At the MACE-MPA-0 (machine-learned potential) level, tetragonal CoFeLaP2 (I-4m2, No. 119) shows an incompressibility of 128 GPa.
According to MACE-MPA-0 (machine-learned potential), tetragonal AgCuBeGeTe4 (I-4, No. 82) has a transverse elastic wave velocity in the polycrystal of 1.673 km s⁻¹ and a Debye temperature derived from elastic moduli of 184.1 K.
At the r2SCAN level, monoclinic KHS (P21/m, No. 11) shows an atomic volume of 23.1 Å³ per atom.
At the TM level, tetragonal ZnRhHf4 (P4/mmm, No. 123) shows a N(E) within ~0.2 eV of EF of 0.607 states/eV per atom.
Experiment gives unstrained AlN (zincblende, F-43m) a band gap of 5.34 eV. According to HSE06, 3C-AlN (+3.6% shear deformation between [001] and [110]) has a calculated electronic band gap of 4.38 eV.
According to HSE06, trigonal PbBa2S3 (P-3m1, No. 164) has an average electron effective mass of 0.37 m₀.
According to r2SCAN, triclinic GaAlCdSe3Te (P1, No. 1) (+1.5% (100) biaxial strain) has a strain energy of 2.663 meV atom⁻¹ and an average in-plane stress (tensile positive) of 1.006 GPa.
According to PET-OMat-S (machine-learned potential), cubic CoRuW6 (Pm-3, No. 200) has an atomic volume of 15.4 Å³ per atom.
According to PET-OMat-S (machine-learned potential), rhombohedral ordered In0.6Ga0.4N (R3m, No. 160) has an elastic stiffness constant C44 of 57.40 GPa, a polycrystalline Poisson's ratio ν (Hill average) of 0.283, an estimated Vickers hardness (empirical correlation) of 10.12 GPa, a speed of sound (longitudinal, polycrystalline) of 5.879 km s⁻¹, a transverse elastic wave velocity in the polycrystal of 3.234 km s⁻¹ and a Debye temperature derived from elastic moduli of 441.6 K.
According to PBEsol, spinel In2CdO4 (Fd-3m, No. 227) (-2.4% (111) biaxial strain) has a calculated min. direct gap of 1.089 eV.
At the DD-r²SCANH level, monoclinic PbSrC4N4S4 (C2, No. 5) (cell parameters taken from BaPbC4N4S4) shows a calculated electronic band gap of 5.03 eV.
At the PBEsol level, triclinic GaInAg2SSe3 (P1, No. 1) (remark: doubtful: the gap is so narrow that the bands may be inverted) shows a mh* (harmonic average over directions) of 0.092 m₀.